P3_221 SiO2 (01-11)/F-43m YPtSb (110) junction / r2SCAN+rVV10 with HSE06 band edges / barrier height for holes going from the film to the substrate: -5.02 eV / barrier height for electrons going from the substrate to the film: 2.20 eV